We ran LAK on InAuAg2 (#123) and found that its mean atomic volume is 20.4 Å3/atom.
We ran PET-OMAD-S (machine-learned potential) on SnCu2Y (#225) and found that its mean atomic volume is 17.5 Å3/atom.
When Sn6Se2TeS3 (#5) is calculated with r²SCAN+SOC (remark: doubtful: the cells may differ in a second way, such as a distortion that only some of them made, so their differences needn't come from the stated change), the mean atomic volume is 27.5 Å3/atom.
When BeMgGe2P4 (#82) (-2.4% isotropic strain within the (001) plane) is calculated with r²SCANh, the mean atomic volume is 19.1 Å3/atom.
When BiP3S2Te4 (#160) is calculated with DFT (LDA), the mean atomic volume is 23.6 Å3/atom.
We ran PET-MAD-S 1.6 (machine-learned potential) on Zr2Cu4Se3S3 (#8) (-4.5% isotropic strain within the (001) plane) and found that its mean atomic volume is 19.2 Å3/atom.
We ran PET-OMAD-S (machine-learned potential) on SnPd2Ti (#123) and found that its mean atomic volume is 16.6 Å3/atom.
We ran HISS+SOC on RhCoAs2 (#31) and found that its mean atomic volume is 14.0 Å3/atom.